Computed values

At the r2SCAN+rVV10 on rescaled rev-vdW-DF2 geometries level, inward diffusion of C at the Si-terminated MnP-type RhSi(011) surface (axes b < a < c, 1.3 C atoms/nm², from its most stable site up to 2.15 Å deep to that 2.15 to 4.3 Å deep) (remark: not checked against measurements) shows an overall classical barrier height (ZPE excluded) of 1.31 eV.

According to ωB97M-V//ωB97X-D3(BJ), the gas-phase protolysis Si(CH3)3(N(CH3)2) + CH3C(O)OH → Si(CH3)3(OC(CH3)(O)) + HN(CH3)2 (remark: this method missed its lab check on activation energies) has an activation enthalpy ΔH‡ at 298 K for the singlet pathway from isolated reactants of 8.0 kJ mol⁻¹.

At the HSE06 on r2SCAN geometries level, As substituting for N at a mixed (a+c) threading dislocation in aluminum nitride (AlN) (space group P6₃mc) (b = (1/3)⟨11-23⟩, u = [0001], gliding on (11̄00), lowest-energy core of those found, linear defect density 1/(10.0 Å)) (remark: not checked against measurements) shows an equilibrium charge state q at the dislocation core for E_F = E_VBM + E_g/2 of 0.00 e, a most stable charge state in the bulk with the Fermi level at mid-gap of 0.00 e, a charge transition level ε(+2/+1) at the dislocation core, relative to the bulk VBM of 2.59 eV, a charge transition level ε(+1/0) at the dislocation core, relative to the bulk VBM of 2.60 eV, a charge transition level ε(0/-1) at the dislocation core, relative to the bulk VBM of 3.15 eV and a charge transition level ε(-1/-2) at the dislocation core, relative to the bulk VBM of 3.39 eV.

At the harmonic transition-state theory on RPBE//rev-vdW-DF2 level, the reaction Mo(CH2CHCH2)Cp(CO)2* → Mo(CH2CCH2)Cp(CO)2* + H* on Mo(321) (remark: an adsorbate's ring lies on the surface, and has nearly left its metal; the barrier may be too low, as DFT didn't follow the whole path; the barrier may be far too high, as the path may not begin at the reactant's lowest pose) shows a log₁₀ of the forward rate constant k_f (s⁻¹) at 200 °C of 12.5, a log₁₀ of the forward rate constant k_f (s⁻¹) at 300 °C of 12.6 and a log₁₀ of the forward rate constant k_f (s⁻¹) at 400 °C of 12.7.